First-principles data

InTiS2 (C2/m) / r2SCAN / plasma frequency 4.07 eV / rms Fermi velocity 5.05 ×10⁵ m/s / resistivity times mean free path 16.3 ×10⁻¹⁶ Ω m² / lowest plasma frequency 1.92 eV / highest plasma frequency 5.14 eV / resistivity times mean free path along best axis 11.0 ×10⁻¹⁶ Ω m²
Ta4Ni9Cu3 (Pmm2) / r2SCAN / plasma frequency 3.52 eV / rms Fermi velocity 3.64 ×10⁵ m/s / resistivity times mean free path 15.4 ×10⁻¹⁶ Ω m² / lowest plasma frequency 3.11 eV / highest plasma frequency 4.01 eV / resistivity times mean free path along best axis 13.0 ×10⁻¹⁶ Ω m²
Hf2TiNi4As4 (Pm) / r2SCAN / plasma frequency 1.08 eV / rms Fermi velocity 1.90 ×10⁵ m/s / resistivity times mean free path 91.3 ×10⁻¹⁶ Ω m² / lowest plasma frequency 0.87 eV / highest plasma frequency 1.20 eV / resistivity times mean free path along best axis 77.2 ×10⁻¹⁶ Ω m²
Pd13Cu3 (Amm2) / r2SCAN / plasma frequency 4.53 eV / rms Fermi velocity 2.98 ×10⁵ m/s / resistivity times mean free path 9.31 ×10⁻¹⁶ Ω m² / lowest plasma frequency 4.22 eV / highest plasma frequency 4.75 eV / resistivity times mean free path along best axis 8.63 ×10⁻¹⁶ Ω m²
YZnGa3 (C2) / r2SCAN / plasma frequency 3.50 eV / rms Fermi velocity 6.35 ×10⁵ m/s / resistivity times mean free path 27.7 ×10⁻¹⁶ Ω m² / lowest plasma frequency 3.19 eV / highest plasma frequency 3.94 eV / resistivity times mean free path along best axis 23.4 ×10⁻¹⁶ Ω m²
Ca2Zn2Sn3 (Cmcm) / r2SCAN / plasma frequency 3.01 eV / rms Fermi velocity 5.66 ×10⁵ m/s / resistivity times mean free path 35.4 ×10⁻¹⁶ Ω m² / lowest plasma frequency 1.95 eV / highest plasma frequency 3.86 eV / resistivity times mean free path along best axis 22.9 ×10⁻¹⁶ Ω m²
CaPdAu3 (Cmcm) / r2SCAN / plasma frequency 4.23 eV / rms Fermi velocity 6.27 ×10⁵ m/s / resistivity times mean free path 18.6 ×10⁻¹⁶ Ω m² / lowest plasma frequency 3.78 eV / highest plasma frequency 4.50 eV / resistivity times mean free path along best axis 16.4 ×10⁻¹⁶ Ω m²
NiPd3Cu4 (P4/mmm) / r2SCAN / plasma frequency 5.02 eV / rms Fermi velocity 4.99 ×10⁵ m/s / resistivity times mean free path 12.5 ×10⁻¹⁶ Ω m² / lowest plasma frequency 4.91 eV / highest plasma frequency 5.07 eV / resistivity times mean free path along best axis 12.1 ×10⁻¹⁶ Ω m²
La2SnSb4 (P-4m2) / r²SCAN+rVV10 / plasma frequency 3.43 eV / rms Fermi velocity 7.15 ×10⁵ m/s / resistivity times mean free path 33.0 ×10⁻¹⁶ Ω m² / lowest plasma frequency 1.82 eV / highest plasma frequency 4.00 eV / resistivity times mean free path along best axis 25.8 ×10⁻¹⁶ Ω m²
Ba3In2Ga2 (C2/m) / r2SCAN / plasma frequency 2.39 eV / rms Fermi velocity 3.76 ×10⁵ m/s / resistivity times mean free path 35.2 ×10⁻¹⁶ Ω m² / lowest plasma frequency 1.12 eV / highest plasma frequency 3.64 eV / resistivity times mean free path along best axis 16.1 ×10⁻¹⁶ Ω m²
K3NaRh2O6 (C2/m) / r2SCAN / plasma frequency 0.43 eV / rms Fermi velocity 1.81 ×10⁵ m/s / resistivity times mean free path 541 ×10⁻¹⁶ Ω m² / lowest plasma frequency 0.01 eV / highest plasma frequency 0.53 eV / resistivity times mean free path along best axis 352 ×10⁻¹⁶ Ω m²
PdAuZn4 (C2/m) / r2SCAN / plasma frequency 7.65 eV / rms Fermi velocity 9.99 ×10⁵ m/s / resistivity times mean free path 9.05 ×10⁻¹⁶ Ω m² / lowest plasma frequency 6.77 eV / highest plasma frequency 8.28 eV / resistivity times mean free path along best axis 8.08 ×10⁻¹⁶ Ω m²
La2MgGaN (P4/mmm) / r2SCAN / plasma frequency 2.26 eV / rms Fermi velocity 4.12 ×10⁵ m/s / resistivity times mean free path 41.6 ×10⁻¹⁶ Ω m² / lowest plasma frequency 2.09 eV / highest plasma frequency 2.56 eV / resistivity times mean free path along best axis 34.7 ×10⁻¹⁶ Ω m²
Sc3SeS2 (Immm) / r2SCAN / plasma frequency 5.14 eV / rms Fermi velocity 6.00 ×10⁵ m/s / resistivity times mean free path 11.9 ×10⁻¹⁶ Ω m² / lowest plasma frequency 3.72 eV / highest plasma frequency 6.15 eV / resistivity times mean free path along best axis 8.82 ×10⁻¹⁶ Ω m²
HfRhIrGa (I-4m2) / r2SCAN / plasma frequency 5.24 eV / rms Fermi velocity 8.84 ×10⁵ m/s / resistivity times mean free path 15.9 ×10⁻¹⁶ Ω m² / lowest plasma frequency 2.05 eV / highest plasma frequency 8.61 eV / resistivity times mean free path along best axis 5.93 ×10⁻¹⁶ Ω m²
Ni5SnTe2 (I4/mmm) / r²SCAN+rVV10 / plasma frequency 3.11 eV / rms Fermi velocity 3.84 ×10⁵ m/s / resistivity times mean free path 20.9 ×10⁻¹⁶ Ω m² / lowest plasma frequency 1.01 eV / highest plasma frequency 3.74 eV / resistivity times mean free path along best axis 14.5 ×10⁻¹⁶ Ω m²